First-principles data

crystal & symmetry & system & theory & remark & result \\
\hline
NiFe & P4mm & initialized in the P4mm phase & optB88-vdW & doubtful: it includes the strain energy of another functional's geometry & formation energy -0.02 eV/atom \\
chalcopyrite cadmium tin arsenide & I-42d & - & MACE-MPA-0 (machine-learned potential) & - & bulk modulus 47 GPa \\
Sr₂ZrPbO₆ & I4/m & - & DFT-PBEsol & - & volume 14.1 Å³/atom \\
ordered KCl₀.₅Br₀.₅ & R-3m & +1.5% [11-20] uniaxial strain & SevenNet-l3i5+D3(BJ) (machine-learned potential) & - & energy relative to the unstrained cell 0.408 meV/atom; uniaxial stress, positive in tension 0.265 GPa \\